Computed values

Crystal & Symmetry & System & Method & Remark & Result \\
\hline
Fe6CoSi & No. 166 & - & Meep, on r²SCAN & - & extinction ratio of the wire grid at 193 nm 18.1 dB; pass-axis transmittance of the wire grid at 193 nm 27 % \\
CsGdCdSe3 & Cmcm & gap: own, wavelength: 193, period: 100, width: 30, height: 150 & Meep, on r²SCAN & - & extinction ratio of the wire grid at 193 nm 26.6 dB; pass-axis transmittance of the wire grid at 193 nm 28 % \\
Sr3CaIr2O9 & No. 164 & - & Meep, on r²SCAN & - & extinction ratio of the wire grid at 193 nm 20.7 dB; pass-axis transmittance of the wire grid at 193 nm 35 % \\
TiVN2 & No. 166 & gap: HSE06, wavelength: 193, period: 100, width: 30, height: 150 & Meep, on r²SCAN & - & extinction ratio of the wire grid at 193 nm 28.2 dB; pass-axis transmittance of the wire grid at 193 nm 28 % \\
GdCu4In & No. 216 & - & Meep, on r²SCAN & - & extinction ratio of the wire grid at 193 nm 11.9 dB; pass-axis transmittance of the wire grid at 193 nm 27 % \\
Sr4GaSn3 & Pmm2 & - & Meep, on r²SCAN & - & extinction ratio of the wire grid at 193 nm 10.3 dB; pass-axis transmittance of the wire grid at 193 nm 24 % \\
Sc6O5 & No. 12 & - & Meep, on r²SCAN & - & extinction ratio of the wire grid at 193 nm 6.3 dB; pass-axis transmittance of the wire grid at 193 nm 48 % \\
GaSb & - & - & Meep, on r²SCAN with the gap of HSE06 & - & extinction ratio of the wire grid at 193 nm 13.9 dB; pass-axis transmittance of the wire grid at 193 nm 33 % \\
GaAl4Sb5 & No. 160 & - & Meep, on r²SCAN+rVV10 with the gap of HSE06 & - & extinction ratio of the wire grid at 193 nm 14.0 dB; pass-axis transmittance of the wire grid at 193 nm 33 % \\
Ba3MgRe2O9 & No. 164 & - & Meep, on r²SCAN with the gap of HSE06 & - & extinction ratio of the wire grid at 193 nm 9.8 dB; pass-axis transmittance of the wire grid at 193 nm 36 % \\
SmMgTl & No. 189 & - & Meep, on r²SCAN & - & extinction ratio of the wire grid at 193 nm 8.1 dB; pass-axis transmittance of the wire grid at 193 nm 26 % \\
Sc3Te2Se2 & C2/m & gap: HSE06, wavelength: 193, period: 100, width: 30, height: 150 & an index that was given by hand & with an index that was given by hand & extinction ratio of the wire grid at 193 nm 18.6 dB; pass-axis transmittance of the wire grid at 193 nm 28 %; real part of the film's complex refractive index at 193 nm 1.53; film extinction coefficient at 193 nm 1.83 \\